Calculated properties

According to GFN1-xTB (tight binding), orthorhombic C₆Si₅Sn (Pmm2) has an electron effective mass of 0.42 mₑ.
According to MACE-MPA-0 (machine-learned potential), NbCuAl (P4/nmm) has an elastic stiffness c44 of 45.75 GPa, a Poisson's ratio νH in the Hill approximation of 0.376, a longitudinal acoustic velocity (polycrystalline average) of 4.956 km s⁻¹, a speed of sound (shear waves, polycrystal) of 2.207 km s⁻¹ and a Debye temperature (elastic) of 297.2 K.
At the DFT (PBEsol) level, Be4IrAl (F-43m) (remark: doubtful) shows a total (electronic + ionic) dielectric constant of 30.4.
According to DFT (PBEsol), rhombohedral COZr₂ (R3m) (at the lattice parameters of Ti₂CO) has an electrical resistivity at 300 K of 10.9 micro-ohm cm.
According to HSE06+D3(BJ), monoclinic Cu₂NS₈Sb (C2) has an E_form of 0.22 eV atom⁻¹.
According to r2SCAN+SOC, Ca4SbAs (P4/mmm) has an E_form of -1.02 eV atom⁻¹.
At the DFT (PBEsol) level, monoclinic CaNbO₆Sb (Cm) shows an electron effective mass of 0.71 mₑ.
At the DFT (PBEsol) level, orthorhombic As₃Ga₅N₂ (Imm2) shows a frequency of the lowest Γ-point optical mode (negative values denote imaginary frequencies) of 65.60 1/cm.
At the DFT (r2SCAN) level, triclinic AsCdMgSb₃Si₂ (P1) (remark: doubtful) shows an electron effective mass of 0.18 mₑ.
At the DFT (PBEsol) level, BaCuGaSn2 (I4mm) shows a basal-plane ρλ of 13.69 10⁻¹⁶ Ω m², a (ρλ)_c of 28.14 10⁻¹⁶ Ω m², a Poisson's ratio νH in the Hill approximation of 0.251, a longitudinal acoustic velocity (polycrystalline average) of 3.853 km s⁻¹, a speed of sound (shear waves, polycrystal) of 2.221 km s⁻¹ and a Debye temperature (elastic) of 254.8 K.
At the hybrid DFT (HSE06) level, tetragonal Al₂Ga₃N₆Y (P4̄m2) (at the lattice parameters of ScGa₃Al₂N₆) shows a calculated band-gap energy of 2.98 eV.
According to PBEsol+DMFT, monoclinic SSeTi (P2₁/m) has a calculated band-gap energy of 0.00 eV.
According to DFT (PBEsol), tetragonal Cu₅Sn₂ (P4/mmm) has an electronic density of states near the Fermi level (within about 0.2 eV) of 0.306 states/eV per atom.
According to DFT (PBEsol), tetragonal Cl₂HK (I4/mcm) has a total (electronic + ionic) dielectric constant of 7.8.
According to r2SCAN+D3(BJ), triclinic HfS₂Se₂Te (P1̄) (remark: doubtful) has an electron effective mass of 0.18 mₑ.
At the evGW0@r2SCAN level, tetragonal AsBSi₂ (I4̄2d) ((001) biaxial strain, ε = +0.75%) shows a calculated band-gap energy of 0.65 eV.